{"compound": "C diffusion along the Σ11 (113)[1-10] symmetric tilt grain boundary in bcc Mo", "method": "GGA-PBEsol", "remark": "the same calculation in r2SCAN missed its lab check", "segregation energy from the Mo lattice interior, most stable bulk site as reference (negative = stable segregation) [eV]": -3.05}